- Cu(P(CH3)3)Cp adsorbed on Cu(111): rev-vdW-DF2 shortest C-Cu distance (adsorbate C, surface Cu) 2.32 Å, adsorbate Cu–C bond length 2.30 Å